Calculated properties

compound  symmetry  case  functional  remark  result
MoTaCN  P31m  -  PBEsol  -  lowest optical phonon at the zone centre (negative if imaginary) 130.8 cm⁻¹; resistivity from phonons at 300 K (in the basal plane) 28.34 μΩ cm; resistivity from phonons at 300 K (along c) 49.88 μΩ cm; electron-phonon coupling constant λ 0.200; electrons' mean free path at 300 K 10.48 nm
AgZnAsO4  I-4  -  r²SCAN+D3(BJ)-ATM  -  lowest optical phonon at the zone centre (negative if imaginary) 58.51 cm⁻¹; mean electronic relative permittivity 3.490; long-wavelength refractive index (mean over directions) 1.868; birefringence (extraordinary less ordinary index) -0.062
Cu2Ga3  P-3m1  under uniaxial strain of +1.5% in the [0001] direction  PET-OMAD-S (machine-learned potential)  -  lowest optical phonon at the zone centre (negative if imaginary) 78.13 cm⁻¹
VFeCoSn  F-43m  -  LDA  -  lowest optical phonon at the zone centre (negative if imaginary) 160.7 cm⁻¹
Ca2Pt3Sb  R-3m  -  MACE-MPA-0 (machine-learned potential)  -  lowest optical phonon at the zone centre (negative if imaginary) 52.51 cm⁻¹
Zr2AgZn  P4/mmm  -  r2SCAN  -  lowest optical phonon at the zone centre (negative if imaginary) 100.6 cm⁻¹
Ti3Cu  Pm-3n  -  PBEsol  -  lowest optical phonon at the zone centre (negative if imaginary) 131.7 cm⁻¹; electron-phonon coupling constant λ 0.620; electrons' mean free path at 300 K 2.356 nm
BiTlF6  R-3  -  r2SCAN  doubtful: it relaxed to a cell whose proportions differ from the given one's by over 8%  lowest optical phonon at the zone centre (negative if imaginary) 60.91 cm⁻¹; mean electronic relative permittivity 2.899; long-wavelength refractive index (mean over directions) 1.703
SrAlZn2Ga  Imm2  -  PBEsol  -  lowest optical phonon at the zone centre (negative if imaginary) 90.24 cm⁻¹; electron-phonon coupling constant λ 0.356; electrons' mean free path at 300 K 10.95 nm
In3Al2As3Sb2  R3m  ε_biax = +3% in the (10-10) plane  r2SCAN  -  lowest optical phonon at the zone centre (negative if imaginary) 30.82 cm⁻¹
TlSe-type InGaTe2  -  -  PET-MAD-S 1.6 (machine-learned potential)  -  lowest optical phonon at the zone centre (negative if imaginary) -31.50 cm⁻¹
FrLiZnTeSe  C2221  -  PET-MAD-S 1.6+D3(BJ) (machine-learned potential)  -  lowest optical phonon at the zone centre (negative if imaginary) 42.78 cm⁻¹